the aqueous oxidation of the Si-Si bond of Si(AsH2)(SiH3)(OH)-SiH3 (a cluster model of silicon with arsenic) by H2O2, 3 further explicit waters, etchant at 1 mol/L, multistep oxidation
functional: PBE0-D3(BJ)/SMD//B3LYP-D4
remark: this method missed its lab check
Gibbs energy of the first intermediate relative to the separated reactants (adduct, 25 °C): 78.1 kJ/mol
Gibbs energy of the second intermediate relative to the separated reactants (adduct, 25 °C): 76.7 kJ/mol
Gibbs energy of the third transition state relative to the separated reactants (Si-O forms, Si-Si breaks, O-O breaks and 3 H transfers, 25 °C): 83.7 kJ/mol

In–As oxidation by Cl<sub>2</sub>(aq) in InAs modeled as the In(OH)<sub>2</sub>(H<sub>2</sub>O)-AsH<sub>2</sub> cluster, with 3 extra water molecules treated explicitly, 1 mol L⁻¹ etchant, oxidation via a multistep mechanism
functional: r2SCAN-D4/SMD//B3LYP-D4
remark: this method missed its lab check; includes the metal's uptake of water; the metal may hold too few waters
Gibbs energy of the first intermediate relative to the separated reactants (with the bond whole and a new group other than water on the metal after the oxidant has split, 25 °C): -252.3 kJ/mol
Gibbs energy of the second intermediate relative to the separated reactants (with the bond whole and a new group other than water on the metal after the oxidant has split, 25 °C): -251.6 kJ/mol

wet-etch reaction in which aqueous OH⁻ breaks the Si-Si bond of silicon modeled as a SiF<sub>3</sub>-SiH<sub>2</sub>F cluster, 3 extra explicit H2O, [etchant] = 1 M, associative pathway
functional: PBE0-D3(BJ)/SMD//B3LYP-D4
remark: this method missed its lab check
Gibbs energy of the first intermediate relative to the separated reactants (adduct, 25 °C): -80.8 kJ/mol
Gibbs energy of the second transition state relative to the separated reactants (Si-Si breaks, 25 °C): -1.8 kJ/mol
Gibbs energy of the second intermediate relative to the separated reactants (with the bond broken and a new group on the center, 25 °C): -19.4 kJ/mol
Gibbs energy of the third transition state relative to the separated reactants (2 H transfers, 25 °C): -17.7 kJ/mol
Gibbs energy of the product complex relative to the separated reactants (25 °C): -177.1 kJ/mol

the aqueous cleavage of the Si-Si bond of SiF3-SiH(SiH3)2 (a cluster model of silicon) by OH⁻, 3 further explicit waters, etchant at 1 mol/L, associative path
functional: LC-ωPBE-D3(BJ)/SMD//B3LYP-D4
remark: this method missed its lab check
Gibbs energy of the first intermediate relative to the separated reactants (adduct, 25 °C): -71.3 kJ/mol
Gibbs energy of the second transition state relative to the separated reactants (Si-Si breaks, 25 °C): -0.4 kJ/mol
Gibbs energy of the second intermediate relative to the separated reactants (with the bond broken and a new group on the center, 25 °C): -16.8 kJ/mol
Gibbs energy of the third intermediate relative to the separated reactants (with the bond broken and a new group on the center, 25 °C): -0.7 kJ/mol
Gibbs energy of the product complex relative to the separated reactants (25 °C): -158.7 kJ/mol